DFT results

With r²SCAN on HSE06 geometries, we obtain for substitutional S on the O site (SO) in cassiterite (O$_{2}$Sn) (charge +1, spin 1/2, about C2v symmetry, nucleus: Sn with 6 O at 2.03 to 2.07 Å, 4.84 Å from the atom with the most spin) (remark: this charge is never the stable one; the isotropic part lacks core polarization) an isotropic ¹¹⁹Sn hyperfine coupling a of 16.2 MHz and an axial ¹¹⁹Sn hyperfine coupling b (A∥ = a + 2b) of 0.39 MHz.